Simulation summary

Calculations on a N–N defect pair (N$_\text{C}$–N$_\text{i}$) in 4H-CSi in P6$_{3}$mc (4H polytype, charge +1, spin 1/2, on the quasi-cubic site of C, about Cs symmetry, nucleus: C with 1 N at 1.38 Å and 2 Si at 1.80 Å, with the most spin) with r2SCAN on HSE06 geometries (remark: in a test radical the isotropic part was over 25% off the all-electron value) yield an isotropic ¹³C hyperfine coupling constant of 114 MHz and a ¹³C anisotropic hyperfine parameter b (A∥ = a + 2b) of 66.2 MHz.